Computed values

Ba2WInO6 (Fm-3m, No. 225), neutral interstitial H atom, pure-element reservoirs, 30-atom supercell by BEEF-vdW (remark: doubtful: it includes the strain energy of another functional's geometry) => formation energy E_f 2.1 eV
TaMo2Si6(100) surface (C2/m, No. 12), t_film = 17.8 Å by vdW-DF3-opt1 (remark: doubtful: it includes the strain energy of another functional's geometry) => E_surf 2.6 J/m^2
Ga6Se5S (Cm, No. 8), sheet, 1L by r²SCAN+D3(BJ) => me* 0.22 m₀
GeS2 (I-42d), Mn substituting for Ge, 1 in 10 by GGA-PBEsol => substitution energy 0.8 eV
CsO3Cl (R3m, No. 160), Se substitutional on Cl, 1 in every 7 substituted by DFT-LDA => total magnetic moment per cell 1 μB, largest local spin magnetic moment μ_spin 0.237 μB
Ba4SrAu(010) surface (P2_1/m, No. 11), t_film = 8.4 Å by r²SCAN => mean nearest-neighbour distance 3.405 angstrom, slab thickness between the outermost nuclei 8.216 angstrom, smallest interatomic separation 3.129 angstrom
MnCoNi2 (P4/mmm, No. 123) by GGA-PBEsol => elastic constant C33 342.0 GPa, elastic constant C44 157.8 GPa, largest local spin magnetic moment μ_spin 2.593 μB, νH 0.260
Ta2ZnBrCl5 (Cm, No. 8) by rev-vdW-DF2 => mixing enthalpy with respect to C2/m Ta2ZnBr6 and C2/m Ta2ZnCl6 3.349 meV atom⁻¹
Al2BAs3 (Imm2), (010) surface, 5.7 Å film by HSE12 => VBM depth below vacuum 5.1 eV
RbFeSe2 (C2/c, No. 15), Cl substitutional on Se, 1 in every 16 substituted by r²SCAN => total magnetic moment per cell 1 μB, largest local spin magnetic moment μ_spin 3.522 μB
Cd4Zn3S6Se (R3m, No. 160), neutral vacant S site (site 5 of 6), supercell of 42 atoms by HSE => average displacement of first-nearest-neighbor atoms away from the defect site -0.123 angstrom, max. displacement of host atoms 0.662 angstrom
Pt5NiAs (Pmmm), Sn substituting for As, 1 in 4 by r²SCAN (remark: doubtful: the run may have ended in a false, metastable or unconverged electronic or spin state) => substitution energy -0.3 eV